DFT results

Experiment gives Hg (solid, R-3m) a density of 14.26 g/cm³ (solid). DFT-PBE gives Hg in #191 a density of 11.29 g/cm³, a mean distance to the nearest neighbour of 3.242 Å, a lattice constant c of 3.305 Å and a mean distance from the Hg site to its first shell of neighbours of 3.493 Å.

DFT-PBE gives ordered Mg0.25Zn0.75Se in #25 a density of 4.555 g/cm³, a mean distance to the nearest neighbour of 2.498 Å, a lattice constant a of 4.099 Å, a lattice constant b of 8.214 Å, a lattice constant c of 5.807 Å and a mean distance from the Se site to its 4 nearest neighbours of 2.514 Å.

PET-OMAD-S (machine-learned potential) gives PdPtGeSi in #9 a formation energy of -0.61 eV per atom.

DFT-PBE predicts that VNbSe4 in Cmmm (+1% biaxial strain in the (001) plane) has a density of states within about 0.2 eV of the Fermi level of 0.727 states/eV per atom, a spin polarisation near the Fermi level of 17.24 % and a largest spin moment on one atom of 0.642 μB.

Experiment gives PtSi (MnP type, Pnma) a density of 12.4 g/cm³. DFT-PBE gives PtSi in #225 a density of 11.49 g/cm³, a mean distance to the nearest neighbour of 2.526 Å, a lattice constant a of 5.053 Å and a shortest distance from Pt to another atom of 2.526 Å.

DFT (LDA) predicts that CoNi2Mn in P2/m (remark: doubtful) has a formation energy of 0.06 eV per atom.

DFT-PBE predicts that VN in #187 (lattice fixed to that of TaN) has a density of states at the Fermi level of 0.145 states/eV per atom.

DFT-PBE gives Al2BiLaO6 in #155 (remark: without LO-TO splitting) a highest zone-center phonon of 709 cm⁻¹.

MACE-MPA-0 (machine-learned potential) predicts that SnHfZn2O6 in #146 (-2% (0001) biaxial strain) has an energy relative to the unstrained cell of 9.614 meV/atom and a mean in-plane stress, positive in tension of -6.374 GPa.

DFT-PBE gives Cr7W6 in #166 a lattice constant a of 4.821 Å, a lattice constant c of 26.64 Å, a density of 13.63 g/cm³, a mean distance to the nearest neighbour of 2.530 Å, a shortest distance from Cr to its first shell of neighbours of 2.393 Å and a longest distance from Cr to its first shell of neighbours of 2.869 Å.

PBE+D3(BJ) gives In2Ge2O7 in #227 (+1% (110) biaxial strain) an electron effective mass of 0.18 electron masses.

PW91 gives LaCu2Si in R-3m a density of states within about 0.2 eV of the Fermi level of 0.595 states/eV per atom and a mean Fermi velocity of 4.637 10⁵ m/s.

MS2 predicts that InS in #194 has a density of states within about 0.2 eV of the Fermi level of 0.318 states/eV per atom.

DFT-PBEsol gives Pb7S5Te2 in #12 (uniaxially strained by +1.5% along [010], zero transverse strain) a mean distance to the nearest neighbour of 2.969 Å, a shortest distance from S to its first shell of neighbours of 2.910 Å and a longest distance from S to its first shell of neighbours of 3.074 Å.

DFT-PBE gives Ag4Rh in #87 a density of states within about 0.4 eV of the Fermi level of 0.554 states/eV per atom.

HSE06@PBE predicts that RbYHf2O6 in P4/mmm (on the lattice of KYHf2O6) has a theoretical smallest direct gap of 5.188 eV.

DFT-PBEsol gives CuAgCo2 in #10 a formation energy of 0.34 eV per atom.

DFT (LDA) predicts that Ca2K3Cl7 in #139 (remark: doubtful: it includes the strain energy of another functional's geometry) has a formation energy of -2.45 eV per atom.

DFT (r2SCAN) gives SrPbSc4O8 in Amm2 a theoretical smallest direct gap of 3.248 eV.

DFT (LDA) predicts that TiZrBa2O6 in #99 (remark: without LO-TO splitting) has a highest zone-center phonon of 717 cm⁻¹.

DFT (r2SCAN) predicts that Fe3TiO6 in #146 has a density of states within about 0.2 eV of the Fermi level of 0.355 states/eV per atom, a spin polarisation near the Fermi level of -30.44 % and a largest spin moment on one atom of 3.938 μB.

PBE+D3(BJ) predicts that ZrSSe in #187 has a density of 4.921 g/cm³, a mean distance to the nearest neighbour of 2.636 Å, a lattice constant a of 3.594 Å, a lattice constant c of 12.20 Å and a mean distance from the Zr site to its 6 nearest neighbours of 2.636 Å.

rSCAN gives ZrSi2 in #70 (+3% (001) biaxial strain) a density of states within about 0.2 eV of the Fermi level of 0.323 states/eV per atom.

SCAN gives PdSb in F-43m (remark: doubtful: it includes the strain energy of another functional's geometry) an energy relative to the P63/mmc structure of 355.4 meV/atom.